Simulation summary

At the HSE06 level, monoclinic As$_{4}$In$_{8}$P$_{3}$Sb [No. 6] shows a mean electron effective mass of 0.04 m_e.
At the mBJ level, triclinic GaKS$_{3}$SeSi [No. 1] shows a mean electron effective mass of 1.29 m_e.
At the BEEF-vdW level, K2TeBr4 [I4/mmm] (remark: doubtful) shows a mean electron effective mass of 0.68 m_e.
At the PBEsol level, trigonal CaSn$_{2}$Te$_{3}$ [No. 164] shows a mean electron effective mass of 0.15 m_e.
According to PBEsol, B4NP2As [Cm] (remark: doubtful: the gap is so narrow that the bands may be inverted) has a mean electron effective mass of 0.37 m_e.
At the r²SCAN level, tetragonal InKMg$_{2}$S$_{4}$ [No. 121] shows a mean electron effective mass of 0.28 m_e.
At the r²SCAN level, CsKS [P42/mmc] shows a mean electron effective mass of 0.38 m_e.
According to r²SCAN, monoclinic Ca$_{4}$S$_{7}$SeSi$_{2}$ [No. 6] (remark: doubtful) has a mean electron effective mass of 1.02 m_e.